Computed values

* Re segregated at the Σ5 (210)[001] symmetric tilt grain boundary in bcc W, area per solute atom of 0.90 nm²: DFT-PBEsol (remark: only its sign in r2SCAN was checked against measurements) Δ(2γ_int) per solute atom in the Rice-Wang model, solute at its most stable site on either fracture surface (negative = embrittling) 0.14 eV
* gaseous SiHI, name: iodosilylene: G0W0@ωB97X-D3(BJ)//ωB97X-D3(BJ) (remark: not checked against measurements) negative of the energy of occupied level 5 relative to vacuum, counted from the highest, degenerate levels grouped 21.5 eV
* reaction Ru(C6H6)(chd)* → Ru(cyclo[CCHCHCHCHCH])(chd)* + H* on Al-terminated RuAl(100) precovered with 1.9 CH3CH(CH2)CH3 per nm², 1.61 nm² cell, chd: 1,3-cyclohexadiene: optB88-vdW//rev-vdW-DF2 (remark: the same calculation in rev-vdW-DF2 missed its lab check on clean surfaces' barriers; the barrier may be too low, as DFT didn't follow the whole path; it binds differently on the clean surface) change in apparent activation energy relative to the clean surface, both measured from the gas phase -0.40 eV
* amorphous In-Ga-Zn oxide (In:Ga:Zn = 3:2:1), In atom (bonded to 5 O; to 6 O without the defect; 2.30 Å from the defect) at an O vacancy holding one H (charge -1; as H on metal; the missing O was bonded to 2 In and 1 Ga; nearest metals Ga at 1.9 Å, In at 2.3 Å, In at 2.3 Å, In at 3.3 Å and In at 3.5 Å): LAK on r2SCAN geometries (remark: such values missed their lab check, which had only other elements; a learned potential made the glass; it may ionize in a larger cell; metals trap two of the electrons, and in HSE06 such forms are almost never as stable as charge +1) QCC C_Q for In-115 287 MHz
* HF2⁻ attack on a WO2(OH)-OWO2OH cluster representing WO3 with W–O bond rupture in aqueous medium, explicit solvation by 2 further H2O, 1 mol dm⁻³ etchant, mechanism in which the metal first coordinates the new ligand: PBE0-D3(BJ)/SMD//B3LYP-D4 (remark: this method missed its lab check; no saddle was found, so a constrained structure stands in for it; includes the metal's uptake of water; the metal may hold too few waters; forms with a further bridge, which can be much lower, were left out) Gibbs free energy of TS3 (W-O bond cleavage) relative to the separated reactants at 25 °C -39.3 kJ mol⁻¹
* Zn(C4H13N3)(H2O)3²⁺ (aq), octahedral, singlet, ligand bound by 3 amine N; ligand, in any protonation state: diethylenetriamine: ωB97M-V/SMD//B3LYP-D4 with no outer waters lowest Wiberg bond order from zinc to the ligand's amine N 0.12, highest Zn–amine N Wiberg bond index to the ligand 0.17, Zn–O_w Wiberg bond index (min) 0.07, largest Zn–water Wiberg bond order 0.10
* cubic C1 Hf1 (No. 225), Ta diffusing by the vacancy mechanism, at a Hf lattice site with a paired Hf vacancy, rich limits bounded by the pure elements or by spontaneously forming vacancies, no competing compounds included: DFT (r2SCAN) (remark: this method missed its lab check; diffusion in real samples may be far faster) diffusion activation energy at the equilibrium vacancy concentration under Hf-rich conditions 14.54 eV, diffusion activation energy at the equilibrium vacancy concentration under C-rich conditions 13.10 eV
* aminated monoclinic HfO2(001), with 3.8 bridging NH2 and 3.8 bridging OH per nm², then modified (NH2 replaced by Cl: 3.8 per nm²), recoil ejection of HfCl from the surface, kick along the outward normal to the group HfCl as a whole with ligands that it shared with its neighbours, which has 5 Hf-O and 1 Cl-Hf bonds to the surface and whose Hf lies 2.26 Å below the highest atom, 1.06 nm² cell at 0 K, one trajectory after a recoil of 14.53 eV, the departing fragment being the kicked atoms with any ligands that hung on them, less any that have broken away: r2SCAN molecular dynamics (remark: may be off, as the trajectory didn't conserve energy well) M_frag (atomic spheres) at 173.23 fs 0.00 Bohr magnetons, M_frag (atomic spheres) at 228.42 fs 0.00 Bohr magnetons, M_frag (atomic spheres) at 277.06 fs 0.00 Bohr magnetons, M_frag (atomic spheres) at 323.53 fs 0.00 Bohr magnetons